With vdW-DF-cx, we obtain for ZnGaNO (Pca2₁) (remark: doubtful: it includes the strain energy of another functional's geometry) a ΔH_f of -1.25 eV atom⁻¹. With DFT-LDA, we obtain for WTaCo₈Al₂ (P3m1) (remark: doubtful: it includes the strain energy of another functional's geometry) a ΔH_f of -0.24 eV atom⁻¹.